Simulation summary

At the PET-MAD-S 1.6 (machine-learned potential) level, IrPtGe2 (Pmc21) shows a polycrystalline shear modulus in the Voigt-Reuss-Hill approximation of 64.78 GPa and an aggregate Young's modulus Y (VRH) of 168.8 GPa.
According to PBEsol, a (100) film of CeFeSi (about 8 Å thick (on the ordered crystal's own axes), with Al for the outermost Si) has a work function φ of 3.55 eV.
At the PBE level, a neutral V_Sb center in skutterudite iron triantimonide (Fe-rich environment, 32 atoms per supercell) shows a ΔEf of 2.05 eV.
At the PBE+D3(BJ) level, Pt4Se4TeS3 (P3m1) shows an E_form of -0.39 eV/atom.
At the PBEsol level, the (11-20) face of Ca2SbBr (P-6m2) (slab thickness = 10.6 Å) shows a theoretical VBM–CBM gap of 1.19 eV.
According to LDA, the (001) surface of Ni3Sn2Sb2 (C2/m) (5.1 Å film) has a surface energy σ of 0.88 J m-2.
According to PBEsol, ThTi2O6 (thorium titanate) (C2/m) has an E_form of -3.41 eV/atom. In experiments on ThTi2O6 (C2/m), the formation enthalpy is -3095 kJ/mol (monoclinic (thorutite), 298 K).
According to HSE06, a Si_B center (site 3 of 3) in AlBP2 (P3m1) (substitution level 1/9) has a theoretical maximum bandgap in the neighbourhood of the Fermi energy of 0.871 eV and a theoretical E_LUMO − E_HOMO of 0.000 eV.
According to PBEsol, PbSi3 (R3m) has a D(E) averaged from about 0.4 eV below to about 0.4 eV above EF of 0.149 states/eV per atom.
At the PBE+D3(BJ) level, a freestanding sheet of brucite MgH2O2 (1 layer thick) shows a theoretical VBM–CBM gap of 3.33 eV.
At the PBE+D3(BJ) level, Li2BiSbO6 (R3) (remark: doubtful: it includes the strain energy of another functional's geometry) shows an E_form of -1.50 eV/atom.
According to LAK, a neutral V_O center (next to 2 Sc and 1 Ta) in ScTaO4 (scandium tantalate) (Cmmm) (24-atom supercell, referenced to the pure elements) (remark: doubtful: it includes the strain energy of another functional's geometry) has a ΔEf of 7.31 eV.
At the PBEsol level, the (10-10) surface of Mo2Ni3P (P63/mmc) (12.2 Å film) shows a work function φ of 4.83 eV.
At the PET-OMat-S (machine-learned potential) level, Sn3Ge5 (Amm2) shows a mean atomic volume of 28.6 Å^3/atom.
At the LDA level, the (10-10) surface of ZrN (P63/mmc) (5.5 Å film) shows a surface energy σ of 2.47 J m-2.
According to LDA, SiGe5N8 (R-3m) (remark: doubtful: it includes the strain energy of another functional's geometry) has a mixing energy relative to Si3N4 and Ge3N4 in the Fd-3m structure of 0.568 meV atom⁻¹.
According to r²SCAN, the (001) face of HfO2 (hafnium oxide) (Pbca) (slab thickness = 5.1 Å) has a theoretical direct band gap of 3.781 eV. Experiment gives bulk HfO2 (phase not stated) a smallest direct gap of 5.9 eV.
At the HSE06 level, the (010) face of chalcostibite copper antimony disulfide (slab thickness = 9.6 Å) shows a theoretical direct band gap of 1.863 eV. As measured, bulk CuSbS2 (Pnma) has a smallest direct gap of 1.6 eV (300 K, optical absorption).
According to PBEsol, Mn3Si (Fm-3m) (remark: doubtful) has a D(E) averaged from about 0.4 eV below to about 0.4 eV above EF of 0.859 states/eV per atom, a spin polarization ratio near the Fermi energy of 69.32 % and a highest spin magnetic moment among all atomic sites of 2.239 μB. As measured, it has an ordered moment of 1.7 μB (DO3, for Mn, B site, neutron diffraction).
At the optB88-vdW level, a sheet of Ge4H (with F for the outermost H) shows a conduction band minimum below the vacuum level of 7.24 eV.
At the PBE level, the (11-20) face of CdZnTe2 (R3m) (slab thickness = 6.8 Å) shows a conduction band minimum below the vacuum level of 3.72 eV.
At the PET-MAD-S 1.6 (machine-learned potential) level, the (110) face of tetragonal zircon bismuth vanadate (I41/amd) (slab thickness = 7.7 Å) shows a surface energy σ of 0.63 J m-2.
At the PBEsol level, ZnTlGaO4 (R3m) (remark: without LO-TO splitting) shows an ω_max(Γ) of 598 1/cm.
According to PBEsol, the (100) face of Zn5Se4Te (I-4m2) (slab thickness = 4.1 Å) has a theoretical direct band gap of 2.010 eV.